Computed values

Mg2HgS3(100) surface (No. 43); r²SCAN; surface energy 0.52 J/m2